formula	space group	case	method	result
CN3Sc8 (0001) surface	R-3m	-	r²SCAN	vacuum work function 4.41 eV
Ho3Se6Sr2	C2/m	-	r2SCAN+rVV10	heat of formation -2.23 eV/atom
Tl2CdSnTe4	I-42m	-	derived from AMSET without the carriers' screening of phonons (r2SCAN's bands fitted to HSE06's, with spin-orbit coupling), and from the phonons' Boltzmann equation (r2SCAN+rVV10)	peak n-type ZT at 900 K with the lattice thermal conductivity scaled from 300 K 3.124
orthorhombic bismuth tantalate	-	temperature: 600, bands: hse06, carriers: electrons, doping: 19	AMSET without the carriers' screening of phonons (r2SCAN's bands fitted to HSE06's, with spin-orbit coupling)	Seebeck coefficient calculated with AMSET at 600 K and an electron concentration of 10¹⁹ cm⁻³ -438 uV/K; maximum n-type power factor at 600 K (AMSET) 2.6 μW/(cm K²); AMSET power factor at 600 K and optimal electron doping along the most favourable axis 4.0 μW/(cm K²); thermoelectric power factor (PF) anisotropy ratio, best/worst axis, with electron doping optimised for the best axis (AMSET, T = 600 K) 3.2; ZT at optimal n-type doping (T = 600 K, assumed κ_L) 0.14
IrMgNi	P4322	-	r²SCAN	minimum eigenvalue of the electron-phonon resistivity tensor ρ_e-ph at 300 K 22.44 μΩ-cm; electrical resistivity anisotropy ratio (max/min) 1.94; phonon contribution to the resistivity at 77 K (Ziman formula, r2SCAN meta-GGA) 4.21 μΩ-cm; temperature coefficient of resistivity (TCR) due to electron-phonon scattering at 300 K, calculated with r2SCAN 0.362 % per K; electron transport lifetime τ_tr at 300 K (Drude model, r2SCAN) 15.0 fs; plasma energy ħω_p (r2SCAN) 3.49 eV
LaSrTe2	R-3m	-	r2SCAN+rVV10	theoretical density 5.71 g/cc; decomposition energy (negative if stable) 41 meV atom⁻¹; atomization energy per atom 4.70 eV/atom; density of states at the Fermi level 0.49 per eV per atom
F2Li2MnO8P2V	P-1	-	Boltzmann equation in the hybrid HSE06	wave-like tunneling fraction of κ_L at 300 K from the Boltzmann transport equation with HSE06 24.07 %; mean relative phonon linewidth at 300 K (HSE06) 6.8 %
YGaO3	Pnma	temperature: 300	Boltzmann equation in PET-MAD, on a structure that the potential relaxed and DFT didn't	mean phonon thermal conductivity κ_ph at 300 K from the Peierls-Boltzmann equation with a learned interatomic potential 6.79 W/m·K; κ_ph at 300 K along the most thermally conductive direction, from the BTE using a machine learning potential (MLP) 7.55 W/m·K; phonon thermal conductivity κ_ph in the direction where it is lowest, from the Boltzmann equation with an ML potential at 300 K 6.09 W/m·K; κ_L,max/κ_L,min at 300 K (MLIP, BTE) 1.24; Tr(κ_L)/3 of the isotope-pure crystal at 300 K from the phonon Boltzmann equation with an ML interatomic potential 6.80 W/m·K; MLIP-predicted mean relative line width of the phonon modes at 300 K from the Peierls-Boltzmann equation 2.36 %